Computed values

Within r2SCAN, CaAuScS3 (Cmcm) (remark: elastically unstable) is found to have a ρ of 4.70 g/cc.

Ba(O2)2 (barium superoxide) (C2/c) was studied in r2SCAN, where its ρ equals 4.63 g/cc.

Within r2SCAN, EuTiO3 (I4/mcm) is found to have a ρ of 6.98 g/cc. Experimentally, EuTiO3 (perovskite type, Pm-3m) has a density of 6.952 g/cm³ (X-ray cell volume).

Ti5Rh4Cu (P4/mmm) was studied in r2SCAN (remark: elastically unstable), where its ρ equals 8.09 g/cc.

Within r2SCAN, BaZnTi2O6 (C2/c) is found to have a ρ of 4.25 g/cc.

Chevrel-type CdMo6Se8 was studied in r2SCAN, where its ρ equals 6.95 g/cc.

Within r2SCAN, CuInSb2S5 (Cmc21) is found to have a ρ of 4.82 g/cc.

BaPt3P3 (Pm-3n) was studied in r2SCAN (remark: elastically unstable), where its ρ equals 9.37 g/cc.

Within r2SCAN, ZnRhF6 (P-31c) is found to have a ρ of 4.87 g/cc.

LaIn2Sn2 (Cmcm) was studied in r2SCAN, where its ρ equals 7.35 g/cc.

Within r2SCAN, Mg4Pd5Cu (P4/mmm) (remark: elastically unstable) is found to have a ρ of 7.61 g/cc.

Within r2SCAN, CuO (cupric oxide) (C2/m) is found to have a ρ of 6.72 g/cc. Measurements on CuO (tenorite, C2/c) find a density of 6.4 g/cm³.

Ag2Ga5Al5 (C2/m) was studied in r2SCAN (remark: elastically unstable), where its ρ equals 5.49 g/cc.

Within r2SCAN, Ti4Sb2N (I4/mmm) is found to have a ρ of 6.17 g/cc.

Within r2SCAN, Cs3VO2(SO4)2 (P2/c) is found to have a ρ of 3.52 g/cc.

Within r2SCAN, Y6Si5 (Ibam) is found to have a ρ of 4.27 g/cc.